Simulation summary

* bare Ru(0001), reaction HfCp(NMe2)3 → Hf(C5H5)(NMe2)2* + NMe2* (HfCp(NMe2)3 = (cyclopentadienyl)tris(dimethylamido)hafnium) at a full inhibitor layer of butyl(dimethylamino)dimethylsilane (bound by SiMe2(nBu)(NMe2) → SiC8H20N* + ½ H2; 1.9 per nm²), 1.57 nm² cell, gas at 10 Pa: transition-state theory on rev-vdW-DF2//r2SCAN+rVV10 (remark: not checked against measurements; the inhibitors move aside, over an unknown barrier; with estimated vibrations) log10 of the rate constant of the reaction from the adsorbed state in s⁻¹ (250 °C) -17.1
* a-HfO₂ (F coverage: 6.7 nm⁻²), reaction Ru(tmm)(CO)3 → Ru(tmm)(CO)2* + CO (Ru(tmm)(CO)3 = tricarbonyl(trimethylenemethane)ruthenium) at a full inhibitor layer of aniline (bound by aniline → aniline*; 3.3 per nm²), less one molecule per cell,, supercell area 1.19 nm², p_gas = 10 Pa: transition-state theory on ωB97M-V//r2SCAN+rVV10 (remark: not checked against measurements; one patch of a glass that a learned potential made; the slab has a lower form; with estimated vibrations) Arrhenius activation energy of the reaction from the adsorbed state (250 °C) 1.75 eV, log10 of the rate constant of the reaction from the adsorbed state in s⁻¹ (250 °C) -4.1, log10 of the reverse rate constant in s⁻¹ (250 °C) 7.9, log10 of the reaction probability per collision (250 °C) -15.5
* surface product of WF₆ + N-H* → N-WF₅* + HF on a-Si₃N₄ with 4.3 NH₂ and 4.3 NH sites per square nanometer, reaction WF5* + H2 → WHF4* + HF, supercell area 1.16 nm², p_gas = 10 Pa: transition-state theory on rev-vdW-DF2//r2SCAN+rVV10 (remark: not checked against measurements; its edge-sharing tetrahedra may be unusually reactive; one patch of a glass that a learned potential made; the precursor's own reaction is doubtful; the slab has a lower form) log10 of the net rate per site in s⁻¹, ignoring competing reactions (150 °C) -13.1, log10 of the net rate per site in s⁻¹, ignoring competing reactions (250 °C) -9.6, log10 of the net rate per site in s⁻¹, ignoring competing reactions (350 °C) -7.2, log10 of the net rate per site in s⁻¹, ignoring competing reactions (450 °C) -5.6
* a-SiO₂ with a surface OH coverage of 4.1 per nm², reaction [C2H3O2]* + RuCpEt(CO)2 → [C2H3O2]Ru(C5H5)Et(CO)* + CO (RuCpEt(CO)2 = dicarbonyl(cyclopentadienyl)(ethyl)ruthenium) at a full inhibitor layer of acetic acid (bound by AcOH + OH* → C2H3O2* + H2O; 3.4 per nm²), A = 1.45 nm² per cell: HSE06-D3(BJ)//r2SCAN+rVV10 (remark: not checked against measurements; an unconfirmed saddle; one patch of a glass that a learned potential made; the slab has a lower form) transition-state energy (relative to the separated reactants) 1.88 eV, activation barrier (from the adsorbed state) 2.63 eV
* bare W(110), reaction [C6H6N]* + HfCp2Cl2 → Cl* + [C6H6N]Hf(C5H5)2Cl* (HfCp2Cl2 = dichlorobis(cyclopentadienyl)hafnium) at a full inhibitor layer of aniline (bound by aniline → C6H6N* + ½ H2; 2.7 per nm²), 1.48 nm² cell: r2SCAN+rVV10 (remark: an unconfirmed saddle) reacting Hf-N distance at the transition state 2.86 Å, reacting Hf-Cl distance at the transition state 2.55 Å, reacting Cl-W distance at the transition state 3.55 Å, reacting N-W distance at the transition state 3.58 Å
* bare Cu(110) surface, bis(ethylcyclopentadienyl)ruthenium adsorbed on a full inhibitor layer of (dimethylamino)trimethylsilane (bound by SiMe3(NMe2) → SiC5H14N* + ½ H2; 1.9 per nm²), A = 1.08 nm² per cell: optB88-vdW//r2SCAN+rVV10 (remark: not checked against measurements) molecular adsorption energy (negative if bound) -1.00 eV
* bare TiN(100) slab, tricarbonyl(cycloheptatriene)molybdenum adsorbed on a full inhibitor layer of trimethoxy(propyl)silane (bound by Si(nPr)(OMe)3 → SiC5H13O2* + CH3O*; 1.7 per nm²), supercell area 1.78 nm², p_gas = 10 Pa: transition-state theory on r2SCAN+rVV10 (remark: not checked against measurements; with estimated vibrations) log10 of the equilibrium fractional coverage by the intact molecule, ignoring reactions (250 °C) -5.4
* bare Mo(110) surface, reaction MoCl5 → MoCl4* + Cl* at a full inhibitor layer of benzenethiol (bound by PhSH → C6H5S* + ½ H2; 2.0 per nm²), less one molecule per cell,, supercell area 1.54 nm², p_gas = 10 Pa: transition-state theory on rev-vdW-DF2//r2SCAN+rVV10 (remark: not checked against measurements; its electronic state is in doubt; with estimated vibrations) log10 of the rate constant of the reaction from the adsorbed state in s⁻¹ (400 °C) 12.0